First-principles data

## amorphous SiO₂ surface carrying 4.1 × 10¹⁴ OH/cm², band of the torsion of OH bonded to Si (one mode per cell) at the reacting site before the step O-H* + SiMe3(NEt2) → O-SiMe2(NEt2)* + CH4, 1.5 nm² surface cell
DFT (PBEsol) results
remark: not checked against measurements; one small patch, and a learned potential made the glass; less sure, as it couples to atoms that were held; rough, from few k-points
in-plane IR intensity per cell (x + y): 6.9 km/mol

## θ-TaN(0001), with a full layer of NH in the places of the next N, surface N atom (bonded to 3 Ta, and to Ta of the adsorbate; 0.1 Å above the adsorbate-free surface's top heavy atom) beside the adsorbed product of the step N-TaCl4* + H → N-TaCl3* + HCl (earlier: TaCl5 binds at N-H and loses Cl as HCl), coverage = 1.12/nm2
r2SCAN on r2SCAN+rVV10 geometries results
remark: an idealized termination; the program warned about the relaxation's electronic state; the product may have lower forms
net Bader charge of the nitrogen atom in the ground state: -1.47 e
QTAIM charge of N in the presence of the core hole, including the hole's charge: -1.28 e

## monoclinic ZrO₂, (Vac(O) + Sr(Zr)) complex, charge +1, spin 1/2, on the O site with 3 Zr at a mean 2.09 Å, about C1 symmetry, nucleus: Zr with 7 O at 2.04 to 2.19 Å, 2.17 Å from the atom with the most spin
r2SCAN on HSE06 geometries results
remark: this charge is never the stable one
⁹¹Zr nuclear quadrupole coupling constant (NQCC): -24.2 MHz
Voronoi spin population of the atom: -0.015 electrons

## Cu₂O(111), clean surface, band of the Cu-O stretch of O bonded to three Cu and Hf (mixed with the symmetric Hf-O stretch of O bonded to three Cu and Hf; the higher in wavenumber of 2 such; one mode per cell) at the reacting site after the step HfCl4 → HfCl3* + Cl*, 1.2 nm² surface cell
DFT (PBEsol) results
remark: another termination may be more stable; the product may have lower forms
mean bond length ⟨r⟩ of the stretching bonds: 1.914 Å

## wurtzite AlN in P63mc, Be on Al's site next to Si on Al's site, charge +1, spin 1/2, about Cs symmetry, nucleus: Si with 4 N at 1.77 to 1.78 Å, part of the defect, 4.97 Å from the atom with the most spin
PBEsol on HSE06 geometries results
remark: the isotropic part lacks core polarization
Fermi-contact hyperfine coupling a for silicon-29: -0.27 MHz
²⁹Si anisotropic hyperfine parameter b (with A∥ = a + 2b): -0.35 MHz

## splitting of surface-bound NiCl₂ into surface-bound NiCl and Cl on the Al/Ni-terminated (110) face of NiAl already carrying 22.4 adsorbed nickel atoms per square nanometer, supercell area of 0.94 nm²
harmonic transition-state theory on rev-vdW-DF2 results
remark: this method missed its lab check on clean surfaces' barriers; the surface itself rearranges; the layer rearranges into a higher form than its reference, and a lower one may exist; an adsorbed state may be short-lived; the layer rearranges into a lower form than its reference; the saddle has no imaginary mode on a rigid slab; the program warned about an electronic state; the saddle is mainly another motion than the bond's breaking
log10 of the reverse rate constant in s⁻¹ at 300 °C, per site at unit coverages: 9.4

## ordered Hf₀.₅Zr₀.₅O₂ in Pc, No. 7, (W(Hf) + La(Hf)) complex, polar orthorhombic phase, Hf and Zr in alternate (001) planes, charge -2, spin 3/2, about C1 symmetry, nucleus: O with 2 Zr at 2.06 to 2.19 Å, 1 W at 2.16 Å and 1 La at 2.47 Å, 2.16 Å from the atom with the most spin
r2SCAN on HSE06 geometries results
remark: in a test radical the isotropic part was over 25% off the all-electron value
¹⁷O A_iso: -6.51 MHz
¹⁷O dipolar hyperfine coupling T (A∥ = a_iso + 2T): 1.34 MHz

## the aqueous oxidation of the Si-Ge bond of SiH(OH)2-GeH3 (a cluster model of SiGe) by ClO⁻, 3 further explicit waters, etchant at 1 mol/L, multistep oxidation
PBE0-D3(BJ)/SMD//B3LYP-D4 results
remark: this method missed its lab check
free energy of the pre-reaction complex with respect to the isolated reactants at 25 °C: 8.3 kJ mol⁻¹
first transition-state free energy referenced to the reactants at infinite separation (silicon–oxygen bond formation, 25 °C): 36.6 kJ mol⁻¹
ΔG(separated reactants → intermediate adduct) at 25 °C: 26.4 kJ mol⁻¹
Gibbs energy of the second transition state relative to the separated reactants, Ge–O forms, Si–Ge breaks and O–Cl breaks, 25 °C: 31.9 kJ mol⁻¹
Gibbs free energy change from the separated reactants to the product complex at 25 °C: -426.7 kJ mol⁻¹

## Ge(001)-(2×1)-H surface, reaction SiHCl3(g) + H* → SiHCl2* + HCl(g) (exchange with a surface group; the molecule's Si atom gives one of its own H atoms to the leaving group, and takes the surface's) at a surface Sn atom next to Ge, 2.56 nm² supercell
HSE06-D3(BJ)//r2SCAN+rVV10 results
remark: not checked against measurements
E_ads before reaction (negative = bound): -0.48 eV
ΔE_rxn from the separated reactants to the separated products: 0.15 eV
energy change from separated reactants to products still adsorbed on the surface: -0.01 eV
energy needed to release the adsorbed product into the gas phase: 0.16 eV

## monoclinic HfO₂ in P2₁/c, No. 14, (Zr(Hf) + Ta(Hf)) complex, charge -1, spin 1, about C1 symmetry, nucleus: Hf with 7 O at 2.04 to 2.26 Å, 3.4 Å from the atom with the most spin
r2SCAN on HSE06 geometries results
remark: hardly checked against measurements for such a metal; the isotropic part lacks core polarization
isotropic component of the ¹⁷⁷Hf hyperfine tensor: 5.29 MHz
¹⁷⁷Hf anisotropic hyperfine parameter b (A∥ = a + 2b): -0.12 MHz

## the gas-phase reaction [Sc(OMe)3]2 → 2 Sc(OMe)3
a collision-limit estimate on ωB97M(2)//PBE0-D3(BJ) results
remark: not checked against measurements
log10 k∞ (s⁻¹), upper bound, 200 °C: -9.3
log10 k∞ (s⁻¹), upper bound, 300 °C: -4.2
log10 k∞ (s⁻¹), upper bound, 400 °C: -0.7

## sapphire (Al₂O₃), (F(O) + Cl(O)) complex, charge -2, atom: F with 3 Al at 1.78 to 2.25 Å and 2 O at 2.09 to 2.17 Å, part of the defect
r2SCAN ΔSCF results
remark: such values missed their lab check, which had only other elements
ΔEB(F 1s) relative to F_O (q = +1): -4.13 eV
initial-state component of the F 1s XPS chemical shift, referenced to fluorine substituting for oxygen in the +1 charge state: -4.13 eV
final-state contribution to the F 1s core-level shift relative to F on the O site in charge state +1: 0.00 eV

## cubic Y₂O₃ in Ia3̄, No. 206, point defect Ni(Y), 6-fold O-coordinated Y site, mean distance 2.28 Å, total magnetic moment 2 μB for q = -1 and 1 μB for q = -2, metastable configuration for q = -2
r2SCAN meta-GGA results
mass-weighted atomic displacement between the relaxed -1 and -2 charge states: 8.51 amu^½ Å
max. atomic displacement, -1/-2: 1.00 Å

## the aqueous cleavage of the Si-As bond of SiF3-AsH2 (a cluster model of arsenic-doped silicon) by OH⁻, 3 further explicit waters, etchant at 1 mol/L, associative path
r2SCAN-D4/SMD//B3LYP-D4 results
remark: this method missed its lab check
free energy of the pre-reaction complex with respect to the isolated reactants at 25 °C: 33.5 kJ mol⁻¹
free energy of intermediate 1 (adduct) at 25 °C with respect to the separated reactants: -63.3 kJ mol⁻¹
ΔG‡(TS2) with respect to the separated reactants for Si–As bond scission at 25 °C: -24.1 kJ mol⁻¹
Gibbs energy of the 2nd intermediate with respect to the infinitely separated reactants at 25 °C (bond ruptured, new group attached to the centre): -41.0 kJ mol⁻¹
ΔG(INT3) vs. separated reactants (bond broken, new group on the center, 25 °C): -34.3 kJ mol⁻¹
Gibbs free energy change from the separated reactants to the product complex at 25 °C: -140.6 kJ mol⁻¹

## ferroelectric Pca2_1 Hf₀.₅Zr₀.₅O₂(001) film sandwiched between W(110) electrodes under short-circuit conditions, 8 cation planes thick, ordered alloy, bcc W strained to fit the film, abrupt single-domain model, polarization counted from cubic fluorite, with 1 O removed for each outermost cation at its top interface, at the bottom electrode
RPBE on r2SCAN+rVV10 geometries results
remark: the same calculation in r2SCAN+rVV10 missed its lab check; includes any change in the interface's bonding
ΔφBn on switching P from pointing toward the electrode to pointing away from it: -0.65 eV

## Ni at the Σ9 symmetric tilt GB in fcc Rh with boundary plane (114) and tilt axis [11̄0], dopant on Rh site, 0.82 dopant atoms/nm²
PBEsol + Landauer transport results
remark: the same calculation in r2SCAN missed its lab check on pure metals' clean boundaries; what a magnetic solute adds depends strongly on the functional; the functionals differ on the solute's moment; may not be converged; its magnetic state is unsure
spin-up RA product: 0.837 fΩ m²
specific resistance, ↓ spin channel only: 0.837 fΩ m²